crystal; symmetry; case; method; remark; normal Hall coefficient at 295 K (low field, negative for n-type conduction) [×10⁻¹⁰ m³/C]
HfRh3B; No. 221; r²SCAN geometry; HSE06 + Boltzmann transport with a constant mean free path; "the same calculation in r2SCAN missed its lab check; its Fermi surface is small, so slight doping could change this greatly; it has a gap, or nearly one, in some functional, so may be no metal; the mean Hall coefficient's sign depends on the scattering that is assumed"; -279